At the r²SCAN molecular dynamics level, the recoil ejection of Si(SiH)F2 from the surface of H-terminated Si(111) (one H per surface Si) after addition of 1.7 HF per nm² (single trajectory, recoil energy 24.88 eV, whole Si(SiH)F2 group kicked along the outward surface normal, 3 Si–Si bonds to the surface, group's Si atom 2.98 Å below the topmost atom, 1.15 nm² cell, 0 K) shows a perpendicular kinetic energy E_⊥ of Si(SiH)F2 at 63.56 fs of 6.39 eV and a perpendicular kinetic energy E_⊥ of Si(SiH)F2 at 74.91 fs of 6.46 eV.